Calculated properties

Be-doped rock-salt MgO (5 Be replacing Mg in 16 formula units), most stable configuration found, fully relaxed cell; DFT (PBEsol) (remark: not checked against measurements; the rock-salt cell is probably only metastable); energy relative to 0.687 rock-salt MgO + 0.313 wurtzite BeO 315.1 meV per formula unit